PBEsol run on monoclinic GdNbO4, (0 1 0) face, 5.5 Å slab finished: mean nearest-neighbour (NN) spacing = 1.909 angstrom, film thickness t from the outermost nuclear positions = 4.643 angstrom, separation of the closest pair of atoms = 1.833 angstrom
PBEsol run on MgLa2YO (P4/mmm), neutral point defect Mg(La), periodic cell with 30 atoms finished: DOS near EF (about ±0.4 eV) = 0.823 states/eV per atom
SCAN+rVV10 run on SrLa2HfO6 (R3), neutral point defect V(Sr), periodic cell with 40 atoms finished: net spin magnetization integrated over the cell = 2 μ_B, maximum local spin moment = 0.265 μ_B
r²SCAN run on Sr4CaB3PN5 (Pm), far pair (remark: doubtful: the cells may differ in a second way, such as a distortion that only some of them made, so their differences needn't come from the stated change) finished: pair association energy (negative favors association) = -1.433 eV
r²SCAN run on GeSi10C (P3m1) finished: cell length a = 3.753 angstrom, lattice constant c = 18.44 angstrom
HISS run on BaAg2InSe4 (I-42m), (1 0 0) face, 10.8 Å slab finished: workfunction = 6.27 eV
r²SCAN run on HfIrAl2 (Cmcm), (0 1 0) face, 19.1 Å slab finished: E_surf = 1.95 J/m2
r²SCAN run on AuCu5Sn4Bi2 (P3m1), point defect Sb(Bi) (next to 6 Cu), 1 out of 6 finished: DOS near EF (about ±0.4 eV) = 0.383 states/eV per atom
r2SCAN+rVV10 run on CuHg2AlTe4 (Pmn21), point defect Sn(Al), 1 out of 4 finished: theoretical E_gap (HOMO-LUMO) = 0.000 eV
HSE06 run on Ti4MoN4 (I4/m), (1 0 1) face, 10.7 Å slab (remark: doubtful: it includes the strain energy of another functional's geometry) finished: E_surf = 2.70 J/m2
PBEsol run on K2SrCr2O8 (R-3m), neutral K vacancy, 26-atom cell (remark: doubtful) finished: net spin magnetization integrated over the cell = 0.261 μ_B, maximum local spin moment = 0.170 μ_B
vdW-DF-cx run on Ga5Al7 (C2/m), (1 0 0) face, 6.6 Å slab finished: workfunction = 4.19 eV
LDA run on InAt3 (C2/m) (remark: doubtful: it includes the strain energy of another functional's geometry) finished: heat of formation = -0.54 eV per atom
r²SCAN run on MoPt2 (Immm), (0 0 1) face, 16.5 Å slab finished: DOS near EF (about ±0.2 eV) = 0.768 states/eV per atom
HISS run on Ti3Ni3GeSi2, (10-10) film, about 10 Å thick (on the ordered crystal's own axes), with Sn for the outermost Si finished: workfunction = 4.02 eV
r2SCAN+D3(BJ) run on CaWO4 (I41/a), Sc substituting for W, 1 in 8 finished: ΔE_sub = 4.93 eV
SevenNet-l3i5 (machine-learned potential) run on LiZrRhSn (F-43m), neutral point defect Li(Zr), pure-element reservoirs, 32-atom supercell finished: ΔEf = 0.45 eV
HSE06 run on zinc-blende MgSe, point defect Si(Mg), 12.5% Si doping finished: cell length a = 5.987 angstrom, mean distance between the dopant and its 4 nearest neighbours = 2.648 angstrom, volume change per atom = 1.716 %
rev-vdW-DF2 run on TiMnRhSn (F-43m), neutral point defect V(Sn), pure-element reservoirs, 32-atom supercell (remark: doubtful: it includes the strain energy of another functional's geometry) finished: ΔEf = 3.77 eV
PBEsol run on RbNa2Au3BiSb (R3m) finished: heat of formation = -0.34 eV per atom
PBEsol run on InNbO4 (P2/c), (001) surface, 10.3 Å film finished: E_vac − E_CBM = 4.09 eV
PBEsol run on LiBr, (11-20) film, about 8 Å thick, with F for the outermost Br finished: E_vac − E_CBM = 1.48 eV
MS-PBEl run on MnPt2Al4 (R-3m) finished: DOS near EF (about ±0.4 eV) = 0.403 states/eV per atom, spin polarisation near the Fermi level = -15.85 %, maximum local spin moment = 3.498 μ_B
PET-OMat-S (machine-learned potential) run on Lu2Ni2Sn (P4/mbm) finished: second-order elastic constant C44 = 58.74 GPa, largest normal-mode wavenumber at the simulation cell's Brillouin-zone center = 193.3 cm-1, Poisson's ratio (Voigt–Reuss–Hill average) = 0.290, polycrystalline longitudinal sound velocity = 3.855 km/s, S-wave velocity of the polycrystalline material = 2.098 km/s, ΘD (elastic) = 262.5 K